Computed values

PW91 gives carbon-site boron in carbon dioxide [No. 152] (1 in 9) (remark: doubtful: it includes the strain energy of another functional's geometry) a substitution energy of -3.25 eV.

PW91 gives Si substituting for B in calcite-type InBO3 [R-3c] (1 in 8) (remark: doubtful: it includes the strain energy of another functional's geometry) a substitution energy of 2.15 eV.

MACE-MPA-0+D3(BJ) (machine-learned potential) predicts that sulfur-site bromine (site 1 of 2) in ordered AlSe0.5S0.5 [No. 160] (1 in 8) has a substitution energy of 0.53 eV.

DFT-r2SCAN gives ruthenium-site manganese (next to 3 Ge, 6 Ru and 4 Si) in ordered RuGe0.5Si0.5 [No. 4] (1 in 16) (remark: doubtful: it includes the strain energy of another functional's geometry) a substitution energy of 0.46 eV.

r2SCAN+D3(BJ)+SOC predicts that phosphorus-site carbon (next to 3 Ta and 3 W) in MoWTaP3 [No. 156] (1 in 12) (remark: doubtful: it includes the strain energy of another functional's geometry) has a substitution energy of 1.83 eV.

DFT-PBE gives Pt substituting for Pd in CaPdBr6 [R-3] (1 in 4) a substitution energy of -0.33 eV.

PET-OMAD-S (machine-learned potential) gives Ag substituting for Pd in Pd [Fm-3m] (1 in 27) a substitution energy of 0.05 eV.

PET-OMAD-S (machine-learned potential) gives Ga substituting for Zn in PdZnAl4 [I222] (under -1.2% of biaxial strain in the (100) plane, 1 in 4) a substitution energy of 0.07 eV.

DFT-PBEsol gives aluminum-site cadmium (4-fold site) in sillimanite (Al2SiO5) (1 in 8) (remark: doubtful) a substitution energy of 8.02 eV.

DFT-PBE predicts that C substituting for N in Hf2N2S [P63/mmc] (1 in 12) has a substitution energy of 3.86 eV.

MACE-MPA-0+D3(BJ) (machine-learned potential) gives nitrogen-site sulfur (next to 1 Ga and 3 In) in ordered In0.5Ga0.5N [No. 156] (under +1% of biaxial strain in the (0001) plane (on the ordered crystal's own axes), 1 in 18) a substitution energy of 0.72 eV.

DFT-r2SCAN gives sulfur-site phosphorus (site 2 of 4) in ordered W0.75Mo0.25S2 [No. 187] (1 in 24) (remark: doubtful: it includes the strain energy of another functional's geometry) a substitution energy of 1.89 eV.

DFT (LDA) predicts that tellurium-site chlorine (site 5 of 6) in a sheet of InSb3Te6 (1 in 12) (remark: doubtful: it includes the strain energy of another functional's geometry) has a substitution energy of -0.87 eV.

SevenNet-0 (machine-learned potential) predicts that carbon-site nitrogen in rock-salt titanium carbide [No. 225] (1 in 27) has a substitution energy of -2.02 eV.

MS2 gives aluminum-site lead in Al2YLaO6 [No. 155] (1 in 8) (remark: doubtful: it includes the strain energy of another functional's geometry) a substitution energy of 9.34 eV.

DFT-PBE gives nitrogen-site sulfur (site 1 of 3) in Zr6CN3 [No. 146] (1 in 9) a substitution energy of 0.92 eV.

PET-OMAD-S (machine-learned potential) gives Cd substituting for Al in CuAlSn2O6 [R3] (1 in 4) a substitution energy of 4.49 eV.

PET-MAD-S 1.6 (machine-learned potential) predicts that aluminum-site tin in AlGaNAs [No. 160] (1 in 7) has a substitution energy of 1.49 eV.

MACE-MPA-0 (machine-learned potential) gives Si substituting for As (site 2 of 3) in Ca2Be4As3P [P1] (1 in 15) a substitution energy of 1.62 eV.

SevenNet-0 (machine-learned potential) predicts that arsenic-site tin in CuSr2AsO6 [No. 225] (1 in 4) has a substitution energy of 0.65 eV.

DFT-PBEsol gives arsenic-site tin in zinc-blende boron arsenide (1 in 27) a substitution energy of 2.19 eV.

DFT-PBEsol gives aluminum-site germanium in CuAl [No. 187] (1 in 18) (remark: doubtful: it includes the strain energy of another functional's geometry) a substitution energy of 0.80 eV.

DFT-PBEsol gives scandium-site zirconium in MgCu2-type Al2Sc (1 in 8) a substitution energy of -0.19 eV.

AM05 predicts that zinc-site indium in ZnCd2Te3 [No. 156] (1 in 4) has a substitution energy of 0.39 eV.